Calculated properties

[DFT (PBEsol)] NaLiPdZnO4 (P2/m): volume = 10.3 Å³ per atom
[DFT (PBEsol)] Ru2Ni3Pt5Pd2 (Imm2): volume = 13.6 Å³ per atom
[DFT-LDA] Nb4CoAg2 (Cmmm): volume = 15.9 Å³ per atom
[r2SCAN meta-GGA] AgInTeS (I212121): volume = 28.9 Å³ per atom